Simulation summary

monoclinic zirconia (P2$_1$/c, monoclinic), Ir-on-Zr substitution, charge +2, spin 3/2, about C1 symmetry, nucleus: Zr with 7 O at 2.03 to 2.42 Å, 3.4 Å from the atom with the most spin by PBEsol on HSE06 geometries (remark: not checked against measurements) -> quadrupole coupling eQVzz/h of ⁹¹Zr -33.2 MHz
HZO (Pc, monoclinic), Ti-H pair ($\mathrm{Ti_{Hf}}$–$\mathrm{H_{i}}$), polar orthorhombic phase, Hf and Zr in alternate (001) planes, charge -2, spin 1/2, about C1 symmetry, nucleus: Zr with 7 O at 2.05 to 2.25 Å, 3.42 Å from the atom with the most spin by DD-PBE0 on HSE06 geometries (remark: not checked against measurements) -> quadrupole coupling eQVzz/h of ⁹¹Zr -20.9 MHz